Calculated properties

According to PBEsol, the (11-20) facet of BAlAsSb (P3m1) (7.5 Å thick film) has a calculated smallest direct gap of 0.493 eV.
According to B3LYP, an isolated sheet of WSeTe (R3m) (1L nanosheet) has a calculated smallest direct gap of 2.419 eV.